At the LAK level, rhombohedral BaSrCa₂Zr₂Ti₂O₁₂ [R3m, No. 160] (remark: doubtful: it includes the strain energy of another functional's geometry) shows an energy of mixing ΔE_mix (reference states: BaSr₃Zr₂Ti₂O₁₂ and BaCa₃Zr₂Ti₂O₁₂, both in space group R3m) of 3.665 meV atom⁻¹.

According to optPBE-vdW, tetragonal GdPdSb₂ (101) [P4/nmm, No. 129] (slab thickness = 8.0 Å) has an E_vac − E_F of 4.6 eV.

At the hybrid DFT (HSE06) level, P substituting for O (site 3 of 3) in Ca2Al2O5 [Ima2] (1 in 20) shows a lattice parameter along the a axis of 14.88 Å, a lattice parameter b of 5.421 Å, a c of 5.267 Å, an average nearest-neighbor distance at the doped site of 2.183 Å and a change in average atomic volume of 4.481 %.

At the DFT (LDA) level, a neutral Al-on-Ir antisite defect (Al_Ir) in tetragonal SrTaIr₂Al [I4̄m2, No. 119] (25-atom cell, μ_i = μ_i(pure element)) (remark: doubtful: it includes the strain energy of another functional's geometry) shows an E_f of 1.3 eV.

According to DFT-PBEsol, Fe replacing Mg (Fe_Mg) in CaTi2O4-type MgAl₂O₄ (1 of 6 replaced) has a total magnetization of the cell of 4 μB and a maximum spin magnetic moment on a single atom of 3.420 μB.

According to DFT (r2SCAN), Li substituting for Fe in rhombohedral BiFeO3 [R3c] (1 in 8) has a substitutional energy of 0.9 eV.

At the r²SCAN+SOC level, a neutral Ag vacancy (site 4 of 5) in Au5Ag7 [Pmm2] (36-atom cell) shows an electronic DOS in a window of about ±0.4 eV centered on the Fermi energy of 0.273 states/eV per atom.

When Rb2HfF6 (P-3m1) is measured, a = 6.14, c = 4.82 Å (hexagonal, powder, X-ray diffraction card). According to DFT (r2SCAN), trigonal Rb₂HfF₆ [P3̄m1, No. 164] has a lattice parameter along the a axis of 6.084 Å, a c of 4.756 Å, a mass density of 5.048 g/cm3, an avg. NN distance r_NN of 2.192 Å and a minimum nearest-neighbour distance of 1.994 Å.

At the PET-MAD-S 1.6 (machine-learned potential) level, Pb replacing Ag (Pb_Ag) in tetragonal AgCuGa₄ [P4/mmm, No. 123] (1 of 4 replaced) shows a substitutional energy of 0.7 eV.

At the r²SCAN+D4 level, orthorhombic CsI₂Br (010) [Pnma, No. 62] (slab thickness = 13.1 Å) shows a γ_surf of 0.1 J/m².

At the DFT (r2SCAN) level, a neutral Ti vacancy (site 2 of 3) in Ti10Si7 [P-31m] (34-atom cell) shows an electronic DOS in a window of about ±0.4 eV centered on the Fermi energy of 0.698 states/eV per atom.

At the hybrid DFT (HSE06) level, a neutral Pd vacancy (4-fold site) in Pd6Ge2S [P31m] (27-atom cell, from the pure elements) (remark: doubtful: it includes the strain energy of another functional's geometry) shows an E_f of 1.1 eV.